Calculated properties

orthorhombic AsBi₃Se₂Te₄ [Imm2], on the lattice of InBi3Se2Te4
functional: r²SCAN
average nearest-neighbor distance ⟨dNN⟩: 2.994 angstrom
average distance from the As site to its 6 nearest neighbors: 3.103 angstrom

triclinic PdO₂F₅ [P1], at 1.5 GPa
functional: r2SCAN+rVV10
calculated bandgap energy: 0.00 eV

Ag2NiGeSe4 [I-4], spins alternating (001) planes
functional: r²SCAN
calculated bandgap energy: 0.00 eV

cubic Al₄RhCo₃ [Im3̄m]
functional: GGA-PBEsol
cell volume per atom: 11.8 Å3/atom

monoclinic Ni₃Pt₅Co₂ [C2/m], +1.6% biaxial strain in the (001) plane
functional: r²SCAN
magnetic moment: 0.87 Bohr magnetons per atom

tetragonal AlCr₈ [I4/mmm], +1% uniaxial strain along [001]
functional: GGA-PBEsol
density of states within about 0.2 eV of the Fermi energy: 0.753 states/eV per atom
E_strained − E_unstrained: 1.459 meV per atom
axial stress under uniaxial loading (tensile positive): 4.054 GPa

HfZrC2 [P-6m2]
functional: MACE-MPA-0 (machine-learned potential)
cell volume per atom: 12.9 Å3/atom

triclinic C₁₆H₈N₂ [P1̄], at 1 GPa
functional: DFT-LDA
calculated bandgap energy: 1.27 eV

monoclinic HfSi₄C₄Sn [Cm], +3% biaxial strain in the (001) plane
functional: r²SCAN
calculated bandgap energy: 0.00 eV

tetragonal Tl₄MgLi₃ [P4̄m2]
functional: DFT-LDA
density of states within about 0.2 eV of the Fermi energy: 0.433 states/eV per atom

HfNb3Co8Cu4 [Pm-3m]
functional: SevenNet-l3i5 (machine-learned potential)
lowest optical phonon frequency at Γ (imaginary shown as negative): 56.77 1/cm

monoclinic Al₂Zn₂Ti₂Hf [C2/m], +2.25% biaxial strain in the (001) plane, other dimensions held
functional: rMS-RPBEl
remark: doubtful: the average over energy may be far from the value at the Fermi level itself, and can even change the other way
density of states within about 0.4 eV of the Fermi energy: 0.741 states/eV per atom